{"formula": "ordered GeSe0.25S0.75", "sg": "#2", "case": "Br(Se), ordered phase of the alloy", "xc": "r2SCAN+rVV10", "minimum Br–Ge interatomic distance in charge state +1 [Å]": 2.65, "distance of the Br atom from the lattice site, charge +1 [Å]": 0.07, "minimum Br–Ge interatomic distance in charge state 0 [Å]": 2.65, "distance of the Br atom from the lattice site, charge 0 [Å]": 0.05}